Computed values

| formula | space group | functional | E_form [eV/atom] |
|---|---|---|---|
| tetragonal ordered Sc0.5Al0.5N | P4/mmm | DFT-PBEsol | -1.5 |